{"compound": "ZrNiSi2", "space_group": "Pmn21", "system": "+0.8% biaxial strain in the (001) plane", "method": "MACE-MPA-0 (machine-learned potential)", "energy relative to the unstrained structure [meV/atom]": 1.454, "average in-plane stress (σxx + σyy)/2 (tensile > 0) [GPa]": 2.032}